fluorinated monoclinic HfO2(-111) with a surface F density of 18.3 × 10¹⁴ cm⁻², Cl atom (bonded to Al, and to Hf of the surface) of intact adsorbed AlCl3, coverage 0.76 per nm² by r2SCAN+rVV10 (remark: the surface is metastable, as it has a lower form; a bond of the surface opens) → bond length Cl-Al 2.26 Å, bond length Cl-Hf (to the surface) 2.59 Å, height above the adsorbate-free surface's top heavy atom 1.3 Å